Task: estimate the harmonic transition-state theory on optB88-vdW//rev-vdW-DF2 result for the reaction Ni(CH2CHCH2)(Cp)* → Ni(CH2CHCH)(Cp)* + H* on Ni-terminated δ-Ni2Si(100) (axes b < a < c) precovered with 2.9 N(CH3)2 per nm² (supercell area of 1.05 nm²) (remark: the same calculation in rev-vdW-DF2 missed its lab check on clean surfaces' barriers; the layer rearranges into a higher form than its reference, and a lower one may exist; an adsorbate's ring lies on the surface, and has nearly left its metal; the surface itself rearranges; may be too fast, as any rise to the separated fragments isn't counted).
Answer: decadic logarithm of the forward rate coefficient in s⁻¹ at 200 °C 6.6, decadic logarithm of the forward rate coefficient in s⁻¹ at 300 °C 7.8 and decadic logarithm of the forward rate coefficient in s⁻¹ at 400 °C 8.6

Task: estimate the harmonic transition-state theory on r²SCAN+rVV10//rev-vdW-DF2 result for the reaction Al(Me-amd)(C2H5)* → Al(Me-amd)* + C2H5* on Al-terminated Ni2Al3(10-11) (Me-amd: N,N'-dimethylacetamidinate) (remark: the same calculation in rev-vdW-DF2 missed its lab check on barriers; the barrier may be far too high, as the top wasn't joined to the reactant; no saddle, as the path falls straight to the products).
Answer: decadic logarithm of the forward rate coefficient in s⁻¹ at 200 °C -0.7, decadic logarithm of the forward rate coefficient in s⁻¹ at 300 °C 2.1, decadic logarithm of the forward rate coefficient in s⁻¹ at 400 °C 4.0 and log10(k_rev/s⁻¹) at 300 °C, per site at unit coverages 3.5

Task: estimate the harmonic transition-state theory on r²SCAN+rVV10//rev-vdW-DF2 result for the reaction Zr(MeCp)2(CH3)* → Zr(MeCp)2* + CH3* on Al-terminated D023-ZrAl3(110) (remark: the same calculation in rev-vdW-DF2 missed its lab check on barriers).
Answer: decadic logarithm of the forward rate coefficient in s⁻¹ at 200 °C 5.4, decadic logarithm of the forward rate coefficient in s⁻¹ at 300 °C 6.7, decadic logarithm of the forward rate coefficient in s⁻¹ at 400 °C 7.6 and log10(k_rev/s⁻¹) at 300 °C, per site at unit coverages 4.0

Q: What does harmonic transition-state theory on rev-vdW-DF2 give for the reaction Ti(CH3)2Cp2* + H* → Ti(CH3)2(Cp)* + CpH* on N/Ti-terminated TiN(100) (remark: this method missed its lab check on barriers; only an estimate, as no saddle converged)?
A: The log10 of the forward rate constant in site⁻¹ s⁻¹ at 200 °C and unit coverages is -5.4, the log10 of the forward rate constant in site⁻¹ s⁻¹ at 300 °C and unit coverages is -2.3, the log10 of the forward rate constant in site⁻¹ s⁻¹ at 400 °C and unit coverages is 0.0 and the log10(k_rev/s⁻¹) at 300 °C, per site at unit coverages is -9.3.

Task: estimate the harmonic transition-state theory on optB88-vdW//rev-vdW-DF2 result for Ru(PF3)5* → Ru(PF3)4* + PF3* on NH-precovered Ru(0001) (5.7 NH/nm²) (supercell area of 1.59 nm²) (remark: the same calculation in rev-vdW-DF2 missed its lab check on clean surfaces' barriers; only an estimate, as no saddle converged; may be too fast, as any rise to the separated fragments isn't counted).
Answer: decadic logarithm of the forward rate coefficient in s⁻¹ at 200 °C 4.5, decadic logarithm of the forward rate coefficient in s⁻¹ at 300 °C 6.2, decadic logarithm of the forward rate coefficient in s⁻¹ at 400 °C 7.3 and log₁₀ of the reaction probability per gas-surface collision at 300 °C, without blocking by the layer -4.6

Q: What does harmonic transition-state theory on optB88-vdW//rev-vdW-DF2 give for cleavage of Si3H8* into SiH3SiHSiH3* and H* on CoSi(100) with Co/Si termination and 1.9 preadsorbed EtCp per nm² (supercell area of 1.56 nm²) (remark: the same calculation in rev-vdW-DF2 missed its lab check on clean surfaces' barriers; it may split as it lands; the barrier may be too high, as the path starts above the reactants' lowest state)?
A: The decadic logarithm of the forward rate coefficient in s⁻¹ at 200 °C is 8.1, the decadic logarithm of the forward rate coefficient in s⁻¹ at 300 °C is 9.0 and the decadic logarithm of the forward rate coefficient in s⁻¹ at 400 °C is 9.7.

Q: What does harmonic transition-state theory on rev-vdW-DF2 give for the reaction Ni(CH2CHCH2)(Cp)* → Ni(CH2CHCH)(Cp)* + H* on Si-terminated NiSi2(111) precovered with 5.2 H per nm² (1.15 nm² cell) (remark: this method missed its lab check on clean surfaces' barriers; may be too fast, as any rise to the separated fragments isn't counted)?
A: The decadic logarithm of the forward rate coefficient in s⁻¹ at 200 °C is 2.2, the decadic logarithm of the forward rate coefficient in s⁻¹ at 300 °C is 4.2, the decadic logarithm of the forward rate coefficient in s⁻¹ at 400 °C is 5.6 and the log₁₀ of the reaction probability per gas-surface collision at 300 °C, without blocking by the layer is -1.2.

Q: What does harmonic transition-state theory on optB88-vdW//rev-vdW-DF2 give for the reaction SiH2I2* → SiH2I* + I* on Si-terminated Mo3Si(110) precovered with 3.0 CO per nm² (1.35 nm² cell) (remark: the same calculation in rev-vdW-DF2 missed its lab check on clean surfaces' barriers; it may split as it lands)?
A: The decadic logarithm of the forward rate coefficient in s⁻¹ at 200 °C is 10.8, the decadic logarithm of the forward rate coefficient in s⁻¹ at 300 °C is 11.1 and the decadic logarithm of the forward rate coefficient in s⁻¹ at 400 °C is 11.3.

Task: estimate the harmonic transition-state theory on optB88-vdW//rev-vdW-DF2 result for the step from cyclo[C(CH2CH3)(O)CHCHCHCH]* and O* (initial state) to cyclo[C(CH2CH3)(O)CHCCHCH]* and OH* (final state) on the Ir(100) facet (remark: the same calculation in rev-vdW-DF2 missed its lab check on barriers; the barrier may be too low, as DFT didn't follow the whole path).
Answer: log10 of the forward rate constant in site⁻¹ s⁻¹ at 200 °C and unit coverages -0.3, log10 of the forward rate constant in site⁻¹ s⁻¹ at 300 °C and unit coverages 2.0, log10 of the forward rate constant in site⁻¹ s⁻¹ at 400 °C and unit coverages 3.6 and log10(k_rev/s⁻¹) at 300 °C, per site at unit coverages 4.8

Q: What does harmonic transition-state theory on optB88-vdW//rev-vdW-DF2 give for the reaction CO* → C* + O* on Al/Cu-terminated η2-CuAl(001) (axes b < c < a) (remark: the same calculation in rev-vdW-DF2 missed its lab check on barriers; the surface itself rearranges)?
A: The decadic logarithm of the forward rate coefficient in s⁻¹ at 200 °C is 3.2, the decadic logarithm of the forward rate coefficient in s⁻¹ at 300 °C is 4.6, the decadic logarithm of the forward rate coefficient in s⁻¹ at 400 °C is 5.6, the log10(k_rev/s⁻¹) at 300 °C, per site at unit coverages is -3.4 and the log10 of the reaction probability per incident gas molecule at 300 °C is -4.0.

Q: What does harmonic transition-state theory on optB88-vdW//rev-vdW-DF2 give for the reaction Mo(C6H6)2* → Mo(C6H6)* + C6H6* on Si-terminated Mo5Si3(110) (remark: the same calculation in rev-vdW-DF2 missed its lab check on barriers; the path may rise further; only an estimate, as no saddle converged)?
A: The decadic logarithm of the forward rate coefficient in s⁻¹ at 200 °C is -9.7, the decadic logarithm of the forward rate coefficient in s⁻¹ at 300 °C is -5.6, the decadic logarithm of the forward rate coefficient in s⁻¹ at 400 °C is -2.8, the log10(k_rev/s⁻¹) at 300 °C, per site at unit coverages is -22.4 and the log10 of the reaction probability per incident gas molecule at 300 °C is -12.0.

Q: What does harmonic transition-state theory on rev-vdW-DF2 give for the reaction Cu(hfac)(cod)* → Cu(cod)* + hfac* on Al-terminated θ-CuAl2(001) precovered with 15.9 Al per nm² (1.83 nm² cell, cod: 1,5-cyclooctadiene, hfac: hexafluoroacetylacetonate) (remark: this method missed its lab check on clean surfaces' barriers; the surface itself rearranges; the saddle has no imaginary mode on a rigid slab; may be too fast, as any rise to the separated fragments isn't counted)?
A: The decadic logarithm of the forward rate coefficient in s⁻¹ at 200 °C is 10.5, the decadic logarithm of the forward rate coefficient in s⁻¹ at 300 °C is 10.9 and the decadic logarithm of the forward rate coefficient in s⁻¹ at 400 °C is 11.1.

Q: What does harmonic transition-state theory on rev-vdW-DF2 give for the reaction NiCpN* → Ni(Cp)* + N* on Al-terminated NiAl(100) (remark: this method missed its lab check on barriers)?
A: The decadic logarithm of the forward rate coefficient in s⁻¹ at 200 °C is 8.2, the decadic logarithm of the forward rate coefficient in s⁻¹ at 300 °C is 9.0, the decadic logarithm of the forward rate coefficient in s⁻¹ at 400 °C is 9.6 and the log10(k_rev/s⁻¹) at 300 °C, per site at unit coverages is -2.7.

Task: estimate the harmonic transition-state theory on optB88-vdW//rev-vdW-DF2 result for the splitting of surface-bound Hf(CH2)(CH3) into surface-bound Hf(CH3) and CH2 on the Si-terminated (210) face of HfSi (b shortest, a longest) (remark: the same calculation in rev-vdW-DF2 missed its lab check on barriers).
Answer: decadic logarithm of the forward rate coefficient in s⁻¹ at 200 °C 0.2, decadic logarithm of the forward rate coefficient in s⁻¹ at 300 °C 2.3, decadic logarithm of the forward rate coefficient in s⁻¹ at 400 °C 3.9 and log10(k_rev/s⁻¹) at 300 °C, per site at unit coverages 6.5

Q: What does harmonic transition-state theory on r²SCAN+rVV10//rev-vdW-DF2 give for the reaction CH3CH2I* → CH2CH2I* + H* on Mo(110) precovered with 2.9 (CH3)3CN per nm² (1.75 nm² cell) (remark: the same calculation in rev-vdW-DF2 missed its lab check on clean surfaces' barriers; the barrier may be too high, as the path starts above the reactants' lowest state; the path may rise further; only an estimate, as no saddle converged; further bonds break past the saddle)?
A: The decadic logarithm of the forward rate coefficient in s⁻¹ at 200 °C is 4.5, the decadic logarithm of the forward rate coefficient in s⁻¹ at 300 °C is 5.8 and the decadic logarithm of the forward rate coefficient in s⁻¹ at 400 °C is 6.7.

Task: estimate the harmonic transition-state theory on RPBE//rev-vdW-DF2 result for RuO4* → RuO3* + O* on Ru/Si-terminated RuSi(110) (CsCl-type) with 6.2 Cl per nm² already adsorbed (supercell area of 0.97 nm²) (remark: the surface itself rearranges; the layer rearranges into a higher form than its reference, and a lower one may exist; the saddle has no imaginary mode on a rigid slab; the search may have missed a lower arrangement of the layer; may be too fast, as any rise to the separated fragments isn't counted).
Answer: decadic logarithm of the forward rate coefficient in s⁻¹ at 200 °C 12.8, decadic logarithm of the forward rate coefficient in s⁻¹ at 300 °C 12.9 and decadic logarithm of the forward rate coefficient in s⁻¹ at 400 °C 12.9

Task: estimate the harmonic transition-state theory on optB88-vdW//rev-vdW-DF2 result for Co(CO)3(NO)* → Co(CO)3* + NO* on CH3CH(CH2)CH3-precovered (2.2 nm⁻²) Al/Co-terminated CoAl(110) (supercell area of 0.91 nm²) (remark: the same calculation in rev-vdW-DF2 missed its lab check on clean surfaces' barriers; an adsorbed state may be short-lived; it may split as it lands; the layer rearranges into a higher form than its reference, and a lower one may exist; the barrier may be far too high, as the top wasn't joined to the reactant; no saddle, as the path falls straight to the products; may be too fast, as any rise to the separated fragments isn't counted).
Answer: decadic logarithm of the forward rate coefficient in s⁻¹ at 200 °C 8.2, decadic logarithm of the forward rate coefficient in s⁻¹ at 300 °C 8.9 and decadic logarithm of the forward rate coefficient in s⁻¹ at 400 °C 9.4

Q: What does harmonic transition-state theory on r²SCAN+rVV10//rev-vdW-DF2 give for the reaction Al(CH3CH(CH2)CH3)3* → Al(CH3CH(CH2)CH3)2* + CH3CH(CH2)CH3* on Al/Sc-terminated Al3Sc(111) precovered with 2.0 Me-amd per nm² (2.03 nm² cell, Me-amd: N,N'-dimethylacetamidinate) (remark: the same calculation in rev-vdW-DF2 missed its lab check on clean surfaces' barriers; the layer rearranges into a higher form than its reference, and a lower one may exist; may be too fast, as any rise to the separated fragments isn't counted)?
A: The decadic logarithm of the forward rate coefficient in s⁻¹ at 200 °C is 7.0, the decadic logarithm of the forward rate coefficient in s⁻¹ at 300 °C is 7.9, the decadic logarithm of the forward rate coefficient in s⁻¹ at 400 °C is 8.5 and the log₁₀ of the reaction probability per gas-surface collision at 300 °C, without blocking by the layer is -6.4.

Q: What does harmonic transition-state theory on r²SCAN+rVV10//rev-vdW-DF2 give for the reaction Rh(EtCp)(cod)* + O* → Rh(cod)* + cyclo[C(CH2CH3)(O)CHCHCHCH]* on Rh(111) precovered with 7.6 O per nm² (1.57 nm² cell, cod: 1,5-cyclooctadiene) (remark: the same calculation in rev-vdW-DF2 missed its lab check on clean surfaces' barriers; includes a transfer of charge that depends on the cell, and is probably overstated; the layer has a lower arrangement that the search missed; the barrier may be too high, as the path starts above the reactants' lowest state; the layer rearranges into a higher form than its reference, and a lower one may exist; the search may have missed a lower arrangement of the layer; the barrier may be too low, as DFT didn't follow the whole path; a lower path may have been missed; DFT didn't follow the whole path; the slab's lower magnetic state isn't used; may be too fast, as any rise to the separated fragments isn't counted)?
A: The log10 of the forward rate constant in site⁻¹ s⁻¹ at 200 °C and unit coverages is -12.3, the log10 of the forward rate constant in site⁻¹ s⁻¹ at 300 °C and unit coverages is -8.0 and the log10 of the forward rate constant in site⁻¹ s⁻¹ at 400 °C and unit coverages is -4.9.

Task: estimate the harmonic transition-state theory on optB88-vdW//rev-vdW-DF2 result for the reaction Mo((CH3)3CN)2* → Mo((CH3)3CN)* + (CH3)3CN* on Mo/Si-terminated tetragonal MoSi2(110) (remark: the same calculation in rev-vdW-DF2 missed its lab check on barriers).
Answer: decadic logarithm of the forward rate coefficient in s⁻¹ at 200 °C -1.4, decadic logarithm of the forward rate coefficient in s⁻¹ at 300 °C 1.1, decadic logarithm of the forward rate coefficient in s⁻¹ at 400 °C 2.9 and log10(k_rev/s⁻¹) at 300 °C, per site at unit coverages 5.0

Task: estimate the harmonic transition-state theory on r²SCAN+rVV10//rev-vdW-DF2 result for TaBr5* + Si* → TaBr4* + SiBr* on Si-terminated TaSi2(10-12) with a Si precoverage of 11.8 per nm² (supercell area of 1.53 nm²) (remark: the same calculation in rev-vdW-DF2 missed its lab check on clean surfaces' barriers; the surface itself rearranges; may be too fast, as any rise to the separated fragments isn't counted).
Answer: log10 of the forward rate constant in site⁻¹ s⁻¹ at 200 °C and unit coverages 4.3, log10 of the forward rate constant in site⁻¹ s⁻¹ at 300 °C and unit coverages 5.9 and log10 of the forward rate constant in site⁻¹ s⁻¹ at 400 °C and unit coverages 6.9

Task: estimate the harmonic transition-state theory on r²SCAN+rVV10//rev-vdW-DF2 result for the NiSi(010) surface step SiH2CH3(ad) → SiHCH3(ad) + H(ad) (Ni/Si-terminated, cell edges b < a < c) (remark: the same calculation in rev-vdW-DF2 missed its lab check on barriers; a bond is so stretched that an adsorbate may be little more than its pieces; the path may not begin at the reactant's pose; no saddle, as the path falls straight to the products).
Answer: decadic logarithm of the forward rate coefficient in s⁻¹ at 200 °C 12.3, decadic logarithm of the forward rate coefficient in s⁻¹ at 300 °C 12.4 and decadic logarithm of the forward rate coefficient in s⁻¹ at 400 °C 12.5

Q: What does harmonic transition-state theory on r²SCAN+rVV10//rev-vdW-DF2 give for Ta(CH3O)(NH2)* + CH3OH* formation from Ta(CH3OH)(CH3O)(NH2)* on the (10-11) plane of ε-TaN with a terminating N layer (remark: the same calculation in rev-vdW-DF2 missed its lab check on barriers)?
A: The decadic logarithm of the forward rate coefficient in s⁻¹ at 200 °C is 6.4, the decadic logarithm of the forward rate coefficient in s⁻¹ at 300 °C is 7.8, the decadic logarithm of the forward rate coefficient in s⁻¹ at 400 °C is 8.8 and the log10(k_rev/s⁻¹) at 300 °C, per site at unit coverages is 3.8.

Task: estimate the harmonic transition-state theory on rev-vdW-DF2 result for the elementary step Rh(CH2CHCH2)(CO)2* → Rh(CO)2* + CH2CHCH2* on RhAl(110) (Al/Rh termination) precovered with 2.0 CH2CHCH2 per nm² (supercell area of 1.01 nm²) (remark: this method missed its lab check on clean surfaces' barriers; the saddle has no imaginary mode on a rigid slab; the saddle is mainly another motion than the bond's breaking; may be too fast, as any rise to the separated fragments isn't counted).
Answer: decadic logarithm of the forward rate coefficient in s⁻¹ at 200 °C 6.1, decadic logarithm of the forward rate coefficient in s⁻¹ at 300 °C 7.3, decadic logarithm of the forward rate coefficient in s⁻¹ at 400 °C 8.2 and log₁₀ of the reaction probability per gas-surface collision at 300 °C, without blocking by the layer 0.0

Task: estimate the harmonic transition-state theory on r²SCAN+rVV10//rev-vdW-DF2 result for the reaction Si2Cl6* → 2 SiCl3* on Si-terminated CoSi2(111) precovered with 2.7 Me-amd per nm² (1.49 nm² cell, Me-amd: N,N'-dimethylacetamidinate) (remark: the same calculation in rev-vdW-DF2 missed its lab check on clean surfaces' barriers; the layer has a lower arrangement that the search missed; the barrier may be too low, as DFT didn't follow the whole path; may be too fast, as any rise to the separated fragments isn't counted).
Answer: decadic logarithm of the forward rate coefficient in s⁻¹ at 200 °C 1.3, decadic logarithm of the forward rate coefficient in s⁻¹ at 300 °C 3.5, decadic logarithm of the forward rate coefficient in s⁻¹ at 400 °C 5.1 and log₁₀ of the reaction probability per gas-surface collision at 300 °C, without blocking by the layer -8.0

Q: What does harmonic transition-state theory on optB88-vdW//rev-vdW-DF2 give for AlH(CH3)2* dissociation to AlH(CH3)* and CH3* on the Al-terminated Al3Ta(110) surface at a precoverage of 7.2 Br nm⁻² (supercell area of 1.4 nm²) (remark: the same calculation in rev-vdW-DF2 missed its lab check on clean surfaces' barriers; the surface itself rearranges; the layer rearranges into a lower form than its reference; the layer has a lower arrangement that the search missed; counts from the reactant's rearranged layer; the top may be too high, as its layer is in a higher form than the reactant's; may include a further rebuilding of the surface)?
A: The decadic logarithm of the forward rate coefficient in s⁻¹ at 200 °C is 3.7, the decadic logarithm of the forward rate coefficient in s⁻¹ at 300 °C is 5.0 and the decadic logarithm of the forward rate coefficient in s⁻¹ at 400 °C is 6.0.

Q: What does harmonic transition-state theory on rev-vdW-DF2 give for SiBrI2* ⟶ SiI2* + Br* on the Si-terminated ZrSi2(021) surface (c < a < b) (remark: this method missed its lab check on barriers)?
A: The decadic logarithm of the forward rate coefficient in s⁻¹ at 200 °C is 8.2, the decadic logarithm of the forward rate coefficient in s⁻¹ at 300 °C is 9.0, the decadic logarithm of the forward rate coefficient in s⁻¹ at 400 °C is 9.6 and the log10(k_rev/s⁻¹) at 300 °C, per site at unit coverages is 1.6.

Task: estimate the harmonic transition-state theory on r²SCAN+rVV10//rev-vdW-DF2 result for the surface step Hf(NH)F4* + H* → Hf(NH)F3* + HF* on the Hf/N-terminated (100) face of HfN (remark: the same calculation in rev-vdW-DF2 missed its lab check on barriers; freeing the products takes more than this barrier; only an estimate, as no saddle converged; a reactant or product has no intact minimum).
Answer: log10 of the forward rate constant in site⁻¹ s⁻¹ at 200 °C and unit coverages -24.0, log10 of the forward rate constant in site⁻¹ s⁻¹ at 300 °C and unit coverages -17.4 and log10 of the forward rate constant in site⁻¹ s⁻¹ at 400 °C and unit coverages -12.9

Task: estimate the harmonic transition-state theory on rev-vdW-DF2 result for the reaction Ru(acac)(CO)* → Ru(CO)* + acac* on Al/Ru-terminated RuAl(110) (acac: acetylacetonate) (remark: this method missed its lab check on barriers; the saddle has no imaginary mode on a rigid slab).
Answer: decadic logarithm of the forward rate coefficient in s⁻¹ at 200 °C 5.3, decadic logarithm of the forward rate coefficient in s⁻¹ at 300 °C 6.7, decadic logarithm of the forward rate coefficient in s⁻¹ at 400 °C 7.7 and log10(k_rev/s⁻¹) at 300 °C, per site at unit coverages 10.3

Task: estimate the harmonic transition-state theory on RPBE//rev-vdW-DF2 result for the reaction Sc(MeCp)2* → Sc(MeCp)* + (MeCp)* on Sc/Si-terminated ScSi(010) (axes c < a < b) (remark: a much lower path may exist; DFT didn't follow the whole path).
Answer: decadic logarithm of the forward rate coefficient in s⁻¹ at 200 °C -1.0, decadic logarithm of the forward rate coefficient in s⁻¹ at 300 °C 1.5, decadic logarithm of the forward rate coefficient in s⁻¹ at 400 °C 3.2 and log10(k_rev/s⁻¹) at 300 °C, per site at unit coverages 6.9

Task: estimate the harmonic transition-state theory on rev-vdW-DF2 result for the reaction Rh(CH2CHCH2)(CO)2* → Rh(CO)2* + CH2CHCH2* on Si-terminated MnP-type RhSi(011) (axes b < a < c) precovered with 7.6 CH3 per nm² (supercell area of 1.58 nm²) (remark: this method missed its lab check on clean surfaces' barriers; the layer rearranges into a higher form than its reference, and a lower one may exist; the saddle has no imaginary mode on a rigid slab; the search may have missed a lower arrangement of the layer; may be too fast, as any rise to the separated fragments isn't counted).
Answer: decadic logarithm of the forward rate coefficient in s⁻¹ at 200 °C 10.3, decadic logarithm of the forward rate coefficient in s⁻¹ at 300 °C 10.9 and decadic logarithm of the forward rate coefficient in s⁻¹ at 400 °C 11.3

Task: estimate the harmonic transition-state theory on RPBE//rev-vdW-DF2 result for the reaction Si3H8* → SiH3SiH2* + SiH3* on Si-terminated NbSi2(10-12) precovered with 5.2 I per nm² (1.53 nm² cell) (remark: an adsorbed state may be short-lived; DFT didn't follow the whole path; the reactant is unbound in this method, so this means little).
Answer: decadic logarithm of the forward rate coefficient in s⁻¹ at 200 °C -2.1, decadic logarithm of the forward rate coefficient in s⁻¹ at 300 °C 0.3 and decadic logarithm of the forward rate coefficient in s⁻¹ at 400 °C 2.0